Computed values

With isotropic Eliashberg theory in PBEsol, we obtain for HfMoB2 (Amm2) a superconducting transition temperature from isotropic Eliashberg theory of 0.0 K.

With r²SCAN, we obtain for Ge1 Nb1 Zr1 (No. 139) an electrical resistivity due to phonon scattering at 300 K along the least resistive direction of 15.32 μΩ·cm, a resistivity anisotropy ρ_max/ρ_min of 1.82, a r2SCAN electron-phonon resistivity at 77 K in the Ziman approximation of 2.33 μΩ·cm, a temperature coefficient of resistivity (TCR) due to electron-phonon scattering at 300 K, calculated with r2SCAN of 0.37 % per K, a r2SCAN Drude scattering time τ at 300 K of 13.5 fs and a r2SCAN plasma frequency of 4.49 eV.

With HSE, we obtain for F6 In1 Li1 Tl2 (No. 225) a computed bandgap of 5.28 eV.

With r2SCAN+rVV10, we obtain for Ba2AgO (Cmme) a max. atomic moment of 0.03 μB, a μ_0M_s of 0.04 T and a magnitude of the spin polarization at the Fermi level of 11 %.

With r²SCAN, we obtain for Cs1 Hg3 Rb3 (No. 176) a volume of 52.8 Å³ per atom.

Calculations on CaVO2F3 (Cc) with HSE yield a computed Eg^dir of 5.02 eV.

Calculations on Os1 Pd1 Sb2 Se2 (No. 4) with GGA-PBEsol yield a volume of 20.2 Å³ per atom.

Calculations on BiAlS3 (Ama2) with r2SCAN+rVV10 yield a volume of 25.7 Å³ per atom.

Calculations on rock-salt SnSb (Fm-3m) with GGA-PBEsol yield a superconducting coherence length in the clean limit of 738 nm, a λ × mean-squared phonon energy of 79 meV², a Fermi-surface variation of the superconducting energy gap Δ of 35 %, a clean-limit London penetration depth of 28 nm and a logarithmic average phonon frequency ω_log of 10.2 meV.

With r²SCAN, we obtain for strontium carbonate (SrCO3) (No. 160) a high-frequency dielectric constant ε∞ of 2.72, a minimum optical phonon frequency at q = 0 of 141 cm^-1, a top of the phonon spectrum at Γ with the LO–TO correction applied of 1562 cm^-1 and a mean polar phonon frequency of 184 cm^-1.

Calculations on Ge4 K3 Pt1 (No. 59) with r²SCAN yield a heat of formation of -0.32 eV/atom.

With r2SCAN+rVV10, we obtain for Cu1 Nb1 Ti1 (No. 107) a ρ_calc of 7.34 g/cc, an energy relative to competing phases of 87 meV atom⁻¹, a cohesive energy of 5.28 eV/atom and a N(EF) of 0.85 per eV per atom.

Calculations on K1 Li2 Sb1 (No. 59) with r2SCAN with spin-orbit coupling yield a r2SCAN+SOC band gap of 1.39 eV and a non-trivial energy gap calculated with r2SCAN of 0.00 eV.

With r2SCAN+rVV10, we obtain for Rb1 Se4 Y1 (No. 125) a volume of 27.7 Å³ per atom.

Calculations on K3 O12 Sc2 V3 (No. 198) with r²SCAN yield a magnetic moment of 0.00 Bohr magnetons per atom.

With vdW-DF-cx, we obtain for Li1 S2 Sb1 (No. 15) a volume of 19.9 Å³ per atom.

With r²SCAN, we obtain for Dy5 S7 (No. 12) a minimum plasma energy over polarizations of 0.98 eV, a solar-weighted absorptance of a planar surface of 77 %, a T_vis (daylight, 200 nm thick film) of 33 % and a second-largest principal plasma energy ħω_p as a fraction of the largest of 0.46.

With HSE, we obtain for Al1 Ga1 N2 (No. 31) a heat of formation of -1.02 eV/atom.

Calculations on mercury tungstate (HgWO4) (No. 13) with G0W0 with spin-orbit coupling yield a computed bandgap of 3.37 eV.

With r2SCAN, of the electrons alone, at long wavelengths, we obtain for RbNaMg2F6 (Cmc21) an index of refraction of 1.417 and a refractive index anisotropy (Δn) of 0.001.

Calculations on Al1 Sc1 Te1 (No. 129) with r2SCAN+rVV10 yield a ρ_calc of 4.85 g/cc, an energy relative to competing phases of 292 meV atom⁻¹, a cohesive energy of 4.21 eV/atom and a N(EF) of 0.61 per eV per atom.

With r2SCAN+rVV10, we obtain for stannous sulfate (SnSO4) (No. 62) a pressure coefficient of the mean refractive index of 31.44 10⁻³ per GPa, a maximum stress-optic coefficient of 11.6 per TPa, a highest AO figure of merit for longitudinal acoustic waves of 25.2 10⁻¹⁵ s³/kg and a Brillouin figure (n⁷p²/ρv)_max of 416.8 10⁻⁹ m² s/kg.

With r²SCAN, we obtain for half-Heusler MgCuSn a ρ_calc of 5.82 g/cc, an energy relative to competing phases of -33 meV atom⁻¹, a cohesive energy of 3.14 eV/atom and a N(EF) of 0.33 per eV per atom.

Calculations on Ge3 Mo5 (No. 140) with GGA-PBE yield a ρ_calc of 9.48 g/cc, a cohesive energy of 5.45 eV/atom and a N(EF) of 0.58 per eV per atom.

Calculations on PdSiSe (Pca21) with GGA-PBEsol yield a magnetic moment of 0.00 Bohr magnetons per atom.

Calculations on Ni6 Sb1 Te2 (No. 107) with GGA-PBEsol yield a logarithmic average phonon frequency ω_log of 14.3 meV and a λ × mean-squared phonon energy of 78 meV².

Calculations on Ti2NbHgC (P4/mmm) with GGA-PBE yield a magnetic moment of 0.00 Bohr magnetons per atom.

Calculations on Cs2 Ge2 S5 (No. 15) with r2SCAN+rVV10 yield a ρ_calc of 3.39 g/cc, an energy relative to competing phases of -43 meV atom⁻¹ and a cohesive energy of 3.74 eV/atom.

With r²SCAN, we obtain for Mg1 Pd2 Sn1 (No. 63) a width of the energy window where the principal components of Re ε differ in sign of 0.00 eV, a chroma C* of 7, a lightness L* of 81, an a* of -1, a b* value of 7 and a minimum plasma energy over polarizations of 5.00 eV.

Calculations on ZnZrN2 (P3m1) with r2SCAN+D4 yield a magnetic moment of 0.00 Bohr magnetons per atom.

With r²SCAN, we obtain for Ga1 Nb5 Sn2 (No. 140) a width of the energy window where the principal components of Re ε differ in sign of 0.00 eV, a chroma C* of 3, a lightness L* of 78, an a* of 0.00, a b* value of 3 and a minimum plasma energy over polarizations of 2.45 eV.

With LDA, we obtain for C1 Os6 Sc2 (No. 225) a volume of 13.7 Å³ per atom.